Calculated properties

| compound | system | method | remark | result |
|---|---|---|---|---|
| Cl adsorbed on clean Si(111)-2×2 (adatom and rest-atom structure), 10.4 atoms/nm² | reaction HCl(g) → Cl(surface) + 1/2 H2(g), 1.53 nm² slab cell | RPBE//r2SCAN+rVV10 | r2SCAN+rVV10 missed its lab check on metals; a rebuilt layer, which a real surface needn't reach | mean reaction energy (from zero up to this coverage) -1.09 eV |
| amorphous indium-gallium oxide (1:2 In:Ga) | O atom (bonded to 1 In and 2 Ga; 2.54 Å from the defect) at an O vacancy holding two H (charge 0; as two H on metals; the missing O was bonded to 2 In and 1 Ga; nearest metals Ga at 1.9 Å, Ga at 2.7 Å, In at 2.9 Å, Ga at 3.2 Å and In at 3.3 Å) | DFT-r2SCAN | such values missed their lab check; a learned potential made the glass | quadrupole coupling C_Q of ¹⁷O 6.33 MHz; field-gradient asymmetry η 0.16 |
| a-InGaZnO₄ cooled at a rate of 3 × 10¹² K/s | O atom (bonded to 2 In and 2 Zn; 3.55 Å from the defect) at interstitial H (charge +1; as a hydroxyl; nearest metals Ga at 2.4 Å, Zn at 2.5 Å, In at 2.6 Å, In at 3.1 Å and Zn at 3.1 Å) | DFT-r2SCAN | not checked against measurements; a learned potential made the glass; without the cell's charged background, about 0.2 eV higher per unit of positive charge; with the core hole its sign may differ | initial-state O 1s binding-energy shift (relative to its element's mean in the defect-free film) 0.31 eV; initial-state O 1s binding-energy shift (relative to the same atom without the defect) 0.04 eV |
| ZB gallium monoarsenide | Zn hopping between interstitial positions, path: the lowest for long-range travel, charge 0 | DFT-PBEsol | a rival form or path lies close; the same calculation in r2SCAN missed its lab check | migration volume (positive if pressure raises the barrier) 0.5 Å³; slope of the migration barrier with tensile biaxial strain in the (001) plane (minimum over orientations) -27 meV/%; slope of the migration barrier with tensile biaxial strain in the (001) plane (maximum over orientations) 48 meV/%; slope of the migration barrier with tensile strain under uniaxial stress along [110] (minimum over orientations) -23 meV/%; slope of the migration barrier with tensile strain under uniaxial stress along [110] (maximum over orientations) 24 meV/% |
| cubic indium sesquioxide | nearest-neighbor Ti_In–N_O pair, charge +1, spin 1/2, on the In site with 6 O at a mean 2.19 Å, about C1 symmetry, nucleus: In with 5 O at 2.14 to 2.22 Å and 1 N at 2.21 Å, 2.21 Å from the atom with the most spin | DFT-HSE06 | this charge is never the stable one; the isotropic part lacks core polarization | principal ¹¹⁵In hyperfine value (smallest in size) -150 MHz; principal ¹¹⁵In hyperfine value (middle in size) -151 MHz; principal ¹¹⁵In hyperfine value (largest in size) -155 MHz |
| amorphous SiBCN containing 8 atomic percent hydrogen (modeled as Si₂₈B₂₄N₅₄C₈H₁₀) | reaction B-N + HBr → B-Br + H-N of one molecule with one B-N bond, single typical site: bond length 1.44 Å, B under attack with 2 N and 1 C neighbors, departing N with 1 H and 2 B neighbors at 104° and 114° to the bond | PBE0-D3(BJ) on r2SCAN+rVV10 geometries | the glass is a bond-switching model; this glass's gap and easiest reactions may be those of defects | calculated gap of the cell at Γ (before the molecule comes) 4.09 eV |
| dissociation step *cyclo[CH₂CH₂CHCHCH] → *CpH + *H on the (110) surface of RuAl (Al/Ru-terminated) | - | harmonic transition-state theory on r2SCAN+rVV10//rev-vdW-DF2 | the same calculation in rev-vdW-DF2 missed its lab check on barriers; the slab's lower magnetic state isn't used | log10 of the forward rate constant in s⁻¹ (200 °C) 12.6; log10 of the forward rate constant in s⁻¹ (300 °C) 12.7; log10 of the forward rate constant in s⁻¹ (400 °C) 12.7; log10 of the backward rate constant in s⁻¹ (300 °C, per site at unit coverages) 7.3 |
| wet-etch reaction in which aqueous HF₂⁻ breaks the Si-Si bond of silicon modeled as a SiH(SiH₃)₂-SiH₃ cluster | 1 additional explicit water molecule(s), etchant 1 mol/L, associative pathway | ωB97M-V/SMD//B3LYP-D4 | this method missed its lab check; in ωB97M-V/SMD it lies below a neighboring minimum, so is no barrier from that side; with so few waters the separated reactants lie too high, so the etchant seems too reactive | Gibbs energy of the third transition state relative to the separated reactants (H transfer, 25 °C) 95.9 kJ/mol |